Cs2Na2USe4 (space group C2/m) by r²SCAN+rVV10 → hole mass (along b) 23 m_e
CsTmS<sub>2</sub> (space group #194) by r²SCAN+rVV10 → hole mass (in the ab plane) 0.81 m_e, hole mass (along c) 10 m_e
Ba<sub>3</sub>In<sub>2</sub>MoO<sub>9</sub> (space group #164) by r²SCAN → hole mass (in the ab plane) 2.0 m_e
K8Bi2Te (space group Immm) by r²SCAN+rVV10 → hole mass (along a) 1.0 m_e, hole mass (along b) 5.9 m_e, hole mass (along c) 6.7 m_e
Y3CuSiS7 (space group P63) by r²SCAN → hole mass (in the ab plane) 1.2 m_e, hole mass (along c) 4.3 m_e
Nb2Ir2InBi (space group I-42d) by r²SCAN → hole mass (in the ab plane) 0.36 m_e, hole mass (along c) 1.1 m_e
Li<sub>3</sub>V(HPO<sub>4</sub>)(PO<sub>4</sub>)(OH) (space group #12) by r²SCAN+U → hole mass (along b) 8.3 m_e, hole mass (along c) 30 m_e
CdSb<sub>2</sub>O<sub>4</sub> (space group #12) by r²SCAN+rVV10 → hole mass (along b) 0.59 m_e, hole mass (along c) 1.4 m_e, hole mass (normal to the bc plane) 18 m_e